Simulation summary

crystal & symmetry & theory & result \\
\hline
Li3PaS4 & P2/c & r²SCAN & Pa 6d PDOS per atom integrated over occupied states 2.8; Pa 5f PDOS per atom integrated over occupied states 1.7; band center ε_5f − E_VBM of occupied Pa states -1.11 eV; S 3p PDOS per atom integrated over occupied states 4.7; band center ε_3p − E_VBM of occupied S states -1.60 eV \\
Ca2BiFeO6 & C2/m & r2SCAN+U & Bi 6s PDOS per atom integrated over occupied states 0.9; band center ε_6s − E_VBM of occupied Bi states -9.36 eV; Bi 6p PDOS per atom integrated over occupied states 1.1; band center ε_6p − E_VBM of occupied Bi states -4.52 eV; Fe 3d PDOS per atom integrated over occupied states 5.6; band center ε_3d − E_VBM of occupied Fe states -5.80 eV \\
cesium manganese iodide (CsMnI3) & P63/mmc & r2SCAN+U+rVV10 & Cs 5p PDOS per atom integrated over occupied states 6.0; band center ε_5p − E_VBM of occupied Cs states -7.70 eV; Mn 3d PDOS per atom integrated over occupied states 5.3; band center ε_3d − E_VBM of occupied Mn states -3.75 eV; I 5p PDOS per atom integrated over occupied states 5.6; band center ε_5p − E_VBM of occupied I states -1.59 eV \\
C8H7N3O2 & P-1 & r2SCAN+rVV10 & N 2p PDOS per atom integrated over occupied states 3.2; band center ε_2p − E_VBM of occupied N states -4.26 eV \\
Nb4CAs2 & Pbam & r²SCAN & As 4p PDOS per atom integrated over occupied states 3.5; centroid of the occupied As 4p PDOS (E_F = 0) -4.42 eV \\
CaSiP2 & C2/c & r²SCAN & Si 3p PDOS per atom integrated over occupied states 2.5; P 3p PDOS per atom integrated over occupied states 4.2; band center ε_3p − E_VBM of occupied P states -2.48 eV \\
YZn3Ga & I4mm & r²SCAN & Ga 4p PDOS per atom integrated over occupied states 3.3; centroid of the occupied Ga 4p PDOS (E_F = 0) -2.73 eV \\
Tl3BiS3 & P21/m & r2SCAN+rVV10 & S 3p PDOS per atom integrated over occupied states 4.6; band center ε_3p − E_VBM of occupied S states -2.40 eV \\
Pd6BAs2 & P21/c & r²SCAN & As 4p PDOS per atom integrated over occupied states 3.4; centroid of the occupied As 4p PDOS (E_F = 0) -4.69 eV \\
Ca4BiPO & I4mm & r²SCAN & O 2p PDOS per atom integrated over occupied states 5.4; band center ε_2p − E_VBM of occupied O states -3.78 eV \\
Fe2TiGa & P4/mmm & r²SCAN & Fe 3d PDOS per atom integrated over occupied states 6.8; centroid of the occupied Fe 3d PDOS (E_F = 0) -2.37 eV; Ti 3d PDOS per atom integrated over occupied states 3.0; centroid of the occupied Ti 3d PDOS (E_F = 0) -1.95 eV; Ga 4s PDOS per atom integrated over occupied states 1.2; centroid of the occupied Ga 4s PDOS (E_F = 0) -7.38 eV \\
HfCo2SiB & I4mm & r²SCAN & Hf 5d PDOS per atom integrated over occupied states 3.1; centroid of the occupied Hf 5d PDOS (E_F = 0) -3.41 eV; Co 3d PDOS per atom integrated over occupied states 7.9; centroid of the occupied Co 3d PDOS (E_F = 0) -2.30 eV; Si 3p PDOS per atom integrated over occupied states 2.9; centroid of the occupied Si 3p PDOS (E_F = 0) -4.45 eV \\
KCuMnCl6 & C2 & r2SCAN+U+rVV10 & K 3p PDOS per atom integrated over occupied states 6.0; band center ε_3p − E_VBM of occupied K states -11.55 eV; Cu 3d PDOS per atom integrated over occupied states 9.3; band center ε_3d − E_VBM of occupied Cu states -3.33 eV; Mn 3d PDOS per atom integrated over occupied states 5.1; band center ε_3d − E_VBM of occupied Mn states -3.52 eV \\
ScNi2B2 & I4/mmm & r²SCAN & Sc 3d PDOS per atom integrated over occupied states 1.9; centroid of the occupied Sc 3d PDOS (E_F = 0) -2.96 eV; Ni 3d PDOS per atom integrated over occupied states 8.7; centroid of the occupied Ni 3d PDOS (E_F = 0) -2.80 eV; B 2p PDOS per atom integrated over occupied states 2.8; centroid of the occupied B 2p PDOS (E_F = 0) -3.87 eV \\
Sr3Ni4Si4 & Immm & r²SCAN & Ni 3d PDOS per atom integrated over occupied states 9.0; centroid of the occupied Ni 3d PDOS (E_F = 0) -1.89 eV; Si 3p PDOS per atom integrated over occupied states 3.4; centroid of the occupied Si 3p PDOS (E_F = 0) -2.75 eV \\
Mo4Fe25 & I-43m & r²SCAN & Mo 4d PDOS per atom integrated over occupied states 5.4; centroid of the occupied Mo 4d PDOS (E_F = 0) -2.83 eV; Fe 3d PDOS per atom integrated over occupied states 6.7; centroid of the occupied Fe 3d PDOS (E_F = 0) -2.64 eV \\
titanite-type MnSi2O5 & - & r2SCAN+U & Mn 3d PDOS per atom integrated over occupied states 5.2; band center ε_3d − E_VBM of occupied Mn states -2.17 eV; Si 3p PDOS per atom integrated over occupied states 0.9; band center ε_3p − E_VBM of occupied Si states -6.19 eV; O 2p PDOS per atom integrated over occupied states 5.2; band center ε_2p − E_VBM of occupied O states -4.01 eV \\
Rb3PaU3S8 & R-3m & r2SCAN+rVV10 & Rb 4p PDOS per atom integrated over occupied states 6.0; centroid of the occupied Rb 4p PDOS (E_F = 0) -12.42 eV; Pa 6d PDOS per atom integrated over occupied states 2.4; Pa 5f PDOS per atom integrated over occupied states 1.8; centroid of the occupied Pa 5f PDOS (E_F = 0) -1.46 eV; U 6d PDOS per atom integrated over occupied states 2.0 \\
Rb3KAg2P2 & Pm & r2SCAN+rVV10 & Rb 4p PDOS per atom integrated over occupied states 6.0; band center ε_4p − E_VBM of occupied Rb states -11.98 eV; K 3p PDOS per atom integrated over occupied states 6.0; band center ε_3p − E_VBM of occupied K states -14.83 eV; Ag 4d PDOS per atom integrated over occupied states 9.8; band center ε_4d − E_VBM of occupied Ag states -4.09 eV \\
Y2PdAg & Fm-3m & r²SCAN & Y 4d PDOS per atom integrated over occupied states 2.1; centroid of the occupied Y 4d PDOS (E_F = 0) -2.08 eV; Pd 4d PDOS per atom integrated over occupied states 9.3; centroid of the occupied Pd 4d PDOS (E_F = 0) -3.24 eV; Ag 4d PDOS per atom integrated over occupied states 9.7; centroid of the occupied Ag 4d PDOS (E_F = 0) -5.44 eV \\
Ba4NiFe3O12 & R-3m & r2SCAN+U & O 2p PDOS per atom integrated over occupied states 5.1; centroid of the occupied O 2p PDOS (E_F = 0) -2.84 eV \\
C12H16N2O2S & P-1 & r2SCAN+rVV10 & N 2p PDOS per atom integrated over occupied states 3.6; band center ε_2p − E_VBM of occupied N states -4.61 eV; S 3p PDOS per atom integrated over occupied states 1.5; band center ε_3p − E_VBM of occupied S states -7.31 eV \\
Rb3LaBr6 & P21/c & r2SCAN+rVV10 & Rb 4p PDOS per atom integrated over occupied states 6.0; band center ε_4p − E_VBM of occupied Rb states -8.80 eV; La 5d PDOS per atom integrated over occupied states 1.6; La 4f PDOS per atom integrated over occupied states 0.2; band center ε_4f − E_VBM of occupied La states -0.42 eV; Br 4p PDOS per atom integrated over occupied states 5.6 \\
Zr2Ti4Ga3C3 & C2/c & r²SCAN & Ga 4p PDOS per atom integrated over occupied states 2.4; centroid of the occupied Ga 4p PDOS (E_F = 0) -2.87 eV; C 2p PDOS per atom integrated over occupied states 3.3; centroid of the occupied C 2p PDOS (E_F = 0) -3.46 eV \\
Zr2RuZn & P4/mmm & r²SCAN & Zr 4d PDOS per atom integrated over occupied states 3.2; centroid of the occupied Zr 4d PDOS (E_F = 0) -2.34 eV; Ru 4d PDOS per atom integrated over occupied states 7.3; centroid of the occupied Ru 4d PDOS (E_F = 0) -2.84 eV; Zn 3d PDOS per atom integrated over occupied states 9.9; centroid of the occupied Zn 3d PDOS (E_F = 0) -7.40 eV \\
SrIr2InSn & P4/nmm & r²SCAN & Ir 5d PDOS per atom integrated over occupied states 8.3; centroid of the occupied Ir 5d PDOS (E_F = 0) -2.33 eV; In 5s PDOS per atom integrated over occupied states 1.2; centroid of the occupied In 5s PDOS (E_F = 0) -5.98 eV; In 5p PDOS per atom integrated over occupied states 2.1; centroid of the occupied In 5p PDOS (E_F = 0) -3.42 eV \\
Pt2CuGe & P4/mmm & r²SCAN & Pt 5d PDOS per atom integrated over occupied states 9.0; centroid of the occupied Pt 5d PDOS (E_F = 0) -4.01 eV; Cu 3d PDOS per atom integrated over occupied states 9.8; centroid of the occupied Cu 3d PDOS (E_F = 0) -2.87 eV; Ge 4s PDOS per atom integrated over occupied states 1.5; centroid of the occupied Ge 4s PDOS (E_F = 0) -9.71 eV \\
CeRhPb & P-62m & r²SCAN & Pb 6s PDOS per atom integrated over occupied states 1.4; centroid of the occupied Pb 6s PDOS (E_F = 0) -8.88 eV; Pb 6p PDOS per atom integrated over occupied states 2.5; centroid of the occupied Pb 6p PDOS (E_F = 0) -2.43 eV \\
C16H12O5Zn & P2/c & r2SCAN+rVV10 & Zn 3d PDOS per atom integrated over occupied states 9.9; band center ε_3d − E_VBM of occupied Zn states -4.91 eV; H 1s PDOS per atom integrated over occupied states 0.6; band center ε_1s − E_VBM of occupied H states -6.23 eV; C 2p PDOS per atom integrated over occupied states 2.7; band center ε_2p − E_VBM of occupied C states -5.02 eV \\
C11H9F3N4O2 & P-1 & r2SCAN+rVV10 & N 2p PDOS per atom integrated over occupied states 3.1; band center ε_2p − E_VBM of occupied N states -6.03 eV; F 2p PDOS per atom integrated over occupied states 5.1; band center ε_2p − E_VBM of occupied F states -6.56 eV \\
Ba3SiS5 & I4/mcm & r2SCAN+rVV10 & Ba 5p PDOS per atom integrated over occupied states 6.0; band center ε_5p − E_VBM of occupied Ba states -12.32 eV; Si 3p PDOS per atom integrated over occupied states 2.3; S 3p PDOS per atom integrated over occupied states 5.2; band center ε_3p − E_VBM of occupied S states -2.08 eV \\
LaAg2Sn2 & P21/m & r²SCAN & La 5d PDOS per atom integrated over occupied states 2.1; centroid of the occupied La 5d PDOS (E_F = 0) -2.04 eV; La 4f PDOS per atom integrated over occupied states 0.2; centroid of the occupied La 4f PDOS (E_F = 0) -1.32 eV; Ag 4d PDOS per atom integrated over occupied states 9.8; centroid of the occupied Ag 4d PDOS (E_F = 0) -5.26 eV \\